tetragonal (P42/nmc) Hf0.5Zr0.5O2 with Er on 6.25% of the cation sites and compensating vacancies on 1.56% of the O sites, clamped to the polar phase's (111) plane at +2% biaxial strain, in its own lowest orientation, one quasi-random Hf15Zr15Er2O63 cell by r2SCAN+rVV10 (remark: the tetragonal cell is distorted, and is tetragonal only on average) -> Q$_{Bader}$(Er), mean 2.23 e, Q$_{Bader}$(Hf), mean 2.73 e, Q$_{Bader}$(Zr), mean 2.69 e, Q$_{Bader}$(O), mean -1.36 e
Al(acac)(CH3)2 adspecies on the (110) surface of Al/Ir-terminated IrAl, acac: acetylacetonate by rev-vdW-DF2 (remark: a bond is so stretched that an adsorbate may be little more than its pieces) -> intra-adsorbate Al–C bond length 1.96 Å, r$_{max}$(C–C), adsorbate-internal bonds 1.52 Å, longest Al–O bond in the adsorbed species 1.85 Å, longest C–O bond in the adsorbed species 1.46 Å
(N$_{2}$)_i in amorphous In–Ga–Zn–O (In:Ga:Zn = 1:1:4), relative to N$_{2}$ gas with E$_{F}$ at the conduction band minimum, for a void-adjacent site whose q = 0 configuration is N$_{2}$ bound end-on to Zn at 2.44 Å, distal N not metal-bound by DD-PBE0 (remark: a learned potential made the glass; not checked against measurements; without dispersion; one site in one model) -> E$_{f}$ (q = 0) 1.17 eV
Ce-doped 180° (100) domain wall (Ce on the Hf site) in the polar orthorhombic Pca2_1 phase of Hf$_{0.5}$Zr$_{0.5}$O$_{2}$, with the tetragonal pattern reversed and the polar layers in register, cations ordered in planes that alternate along c, charge 0, defect at (0, 0, 0) of the non-polar parent's cell, one defect per 51 Å² of wall by r2SCAN+rVV10 -> distance from Ce to its nearest bonded neighbour at the lowest-energy domain-wall site 2.12 Å, AIM charge of Ce (Bader partitioning) at its optimal site at the domain wall 2.40 e, smallest Ce bond length, lower-energy domain 2.12 Å, Q$_{B}$(Ce), lower-energy domain 2.41 e
amorphous In-Ga-Zn-O (In:Ga:Zn = 3:1:2), O atom (of those within 4 Å) whose 1s level changes most at an O vacancy (charge +2) by LAK with a full core hole on r2SCAN geometries (remark: such values missed their lab check; a learned potential made the glass; some sites include a lasting rearrangement of the glass) -> mean O K-edge XAS centroid shift over 16 sites, relative to the same atom in the defect-free structure -0.03 eV, change in centroid energy of an atom's O K-edge absorption on introducing the defect, lowest of 16 sites -0.29 eV, shift in the centre of gravity of the O K-edge absorption with respect to the same atom in the absence of the defect, maximum across 16 sites 0.35 eV, O K-edge NEXAFS centroid shift scatter (1σ, N = 16 sites) 0.18 eV
amorphous In-Ga-Zn-O (In:Ga:Zn = 2:2:1), H atom (of a hydroxyl; nearest O at 0.997 and 1.73 Å; its O has Ga at 1.87 Å (which has 4 O), Ga at 2.05 Å (5 O)) at interstitial H (charge +1; as a hydroxyl; nearest metals Ga at 2.2 Å, Ga at 2.5 Å, Ga at 2.7 Å, In at 2.8 Å and Ga at 3.3 Å) by LAK on r2SCAN geometries (remark: such values missed their lab check, which had only other elements; a learned potential made the glass) -> ²H quadrupolar coupling constant (C_Q) 0.203 MHz, electric field gradient asymmetry parameter 0.08
polar orthorhombic (Pca21) HfO2 with N on 1.56% of the anion sites and F on 1.56% of the anion sites, σ = 0, Hf$_{32}$O$_{62}$NF supercell by r2SCAN+rVV10 -> Q$_{Bader}$(Hf), mean 2.73 e, Q$_{Bader}$(O), mean -1.37 e, Q$_{Bader}$(N), mean -1.72 e, Q$_{Bader}$(F), mean -0.82 e
GaInZnO$_{4}$ in R3m, #160, germanium on the zinc site ($\mathrm{Ge_{Zn}}$), ordered structure, +2 charge state, defect concentration 1×10²⁰ cm⁻³, electron-phonon scattering neglected by HSE06 (partly with r2SCAN force constants) + T-matrix and Boltzmann transport (remark: the same calculation in r2SCAN missed its lab check on dopants that give free carriers; the defect's scattering is probably a little low; the real, disordered material conducts heat much less well) -> mean defect-induced phonon scattering rate at 0.5 THz 0.037 ns⁻¹, mean defect-induced phonon scattering rate at 1 THz 0.70 ns⁻¹, mean defect-induced phonon scattering rate at 1.5 THz 5.0 ns⁻¹, mean defect-induced phonon scattering rate at 2 THz 36 ns⁻¹, mean defect-induced phonon scattering rate at 3 THz 51 ns⁻¹, mean defect-induced phonon scattering rate at 4 THz 62 ns⁻¹
metal–ferroelectric–metal stack (P4mm KNbO$_{3}$ (001) film, TiC (001) electrodes, short-circuited), 17 cation planes thick, ending in NbO2, rock-salt TiC strained to fit the film, abrupt single-domain model, at the interface that the polarization points toward by r2SCAN+rVV10 (remark: not checked against measurements; the electrode is strained by up to 8.1%) -> density of atomic contacts across the interface between film-side Nb and electrode-side Ti 25.4 per nm², minimum distance between Nb in the film and Ti in the electrode 3.00 Å, average contact length d$_{avg}$ from niobium in the film to titanium in the electrode 3.00 Å
reaction Ru(PhEt)(chd)* → Ru(cyclo[C(CHCH3)CHCHCHCHCH])(chd)* + H* on Ru(0001) precovered with 7.5 NH per nm², 1.59 nm² cell, PhEt: ethylbenzene, chd: 1,3-cyclohexadiene by harmonic transition-state theory on optB88-vdW//rev-vdW-DF2 (remark: the same calculation in rev-vdW-DF2 missed its lab check on clean surfaces' barriers; may be too fast, as any rise to the separated fragments isn't counted) -> log10 k$_{fwd}$ (s⁻¹) at 200 °C 4.8, log10 k$_{fwd}$ (s⁻¹) at 300 °C 6.1, log10 k$_{fwd}$ (s⁻¹) at 400 °C 7.1
a-SiC:H (42 at.% H, Si$_{40}$C$_{44}$H$_{60}$), one N2 molecule, energetically preferred site in one glass model, centered 2.46 Å from the nearest atom of the unperturbed network, closest approach N–H at 2.40 Å by PBE0-D3(BJ) on r2SCAN+rVV10 geometries (remark: not checked against measurements; the glass is a bond-switching model) -> dissolution energy (referenced to the free gas, negative if favorable) -0.17 eV
*CH$_{3}$CH(CH$_{3}$)NCH$_{2}$ → *CH$_{3}$CH(CH$_{3}$)NCH + *H on the Ni/Si-terminated NiSi(111) facet by harmonic transition-state theory on rev-vdW-DF2 (remark: this method missed its lab check on barriers) -> log10 k$_{fwd}$ (s⁻¹) at 200 °C 6.3, log10 k$_{fwd}$ (s⁻¹) at 300 °C 7.6, log10 k$_{fwd}$ (s⁻¹) at 400 °C 8.5, log10 k$_{b}$ (s⁻¹ per site, unit coverages) at 300 °C 7.1, log10 of the reaction probability per gas-surface collision at 300 °C 0.0